| Compound | Space group | System | Functional | Remark | Result |
|---|---|---|---|---|---|
| Ba4Ir2CuAu | Pm | - | optPBE-vdW | - | density of states within about 0.4 eV of the Fermi level 0.703 states/eV per atom |
| Pd5Ag2 | C2/c | (1 1 0)-oriented surface, 9.0 Å film | r2SCAN+rVV10 | - | surface energy 1.89 J/m² |
| LaYBi2 | R-3m | phosphorus-on-bismuth substitution, 1 in 14 | DFT (PBEsol) | - | density of states within about 0.4 eV of the Fermi level 0.209 states/eV per atom |
| Ge3Si4C3 | Cm | neutral silicon self-interstitial, 30-atom cell | DFT (PBEsol) | - | density of states within about 0.4 eV of the Fermi level 0.134 states/eV per atom |
| V15Al | Pm-3m | neutral vacant vanadium site (site 3 of 4), 32-atom cell, Al-rich | AM05 | doubtful: it includes the strain energy of another functional's geometry | formation energy 3.01 eV |
| Ga4TeSeS2 | Pm | nanosheet, 1 layer | r2SCAN+D3(BJ)-ATM | - | formation energy -0.62 eV per atom |
| Ag2AuSn | P4/mmm | neutral tin-on-gold antisite defect, 32-atom cell | DFT (r2SCAN) | - | mean outward shift of the defect site's first shell of neighbours 0.064 Å; largest shift of a host atom 0.108 Å |
| La3Pt3Ge | P-1 | - | DFT (PBEsol) | doubtful: it relaxed to a cell whose proportions differ from the given one's by over 8% | formation energy -1.04 eV per atom |
| ordered Sn0.5Ge0.125Si0.375 | P1 | neutral vacant germanium site, 32-atom cell | hybrid DFT (HSE06) | - | density of states within about 0.4 eV of the Fermi level 0.160 states/eV per atom |
| Ca2Rh4Sn3Sb | P-4m2 | neutral vacant tin site (4-fold site), 30-atom cell, from the pure elements | DFT (r2SCAN) | - | formation energy 1.57 eV |
| WTi2IrO8 | Cmm2 | neutral vacant oxygen site (site 4 of 4), 24-atom cell, from the pure elements | optB88-vdW | doubtful: it includes the strain energy of another functional's geometry | formation energy 4.72 eV |
| Zr3IrRhAuZn3 | P3 | silver-on-iridium substitution, 1 in 6 | N12 | - | density of states within about 0.4 eV of the Fermi level 0.637 states/eV per atom |
| ZrCd | P4/nmm | - | r2SCAN+SOC | - | density of states within about 0.2 eV of the Fermi level 0.693 states/eV per atom; mean Fermi velocity 4.004 10⁵ m/s |
| GaAl3BAs5 | R3m | (11-20)-oriented surface, 7.8 Å film | hybrid DFT (HSE06) | - | surface energy 0.63 J/m² |
| Ca4FeO5 | I4/m | (100) surface, 14.7 Å film | DFT (r2SCAN) | - | mean distance to the nearest neighbour 2.208 Å; distance between the film's outermost nuclei 14.25 Å; shortest distance between two atoms 2.052 Å |
| ZrTiSn | I4/mmm | (1 0 0)-oriented surface, 4.0 Å film | HISS | doubtful | largest spin moment on one atom 1.392 μB |